Calculated properties

Q: What does DFT-PBE give for KLuSe2 (#166)?
A: The magnetic moment is 0.00 μB/atom.

Task: estimate the DFT-r2SCAN result for double perovskite Ba2CaO6W (#225).
Answer: formation energy -3.07 eV/atom

Q: What does DFT-r2SCAN give for PbSiF6 (R-3)?
A: The magnetic moment is 0.00 μB/atom.

Task: estimate the r²SCAN+rVV10 result for Cr6Cs4S7 (#38).
Answer: magnetic moment 0.00 μB/atom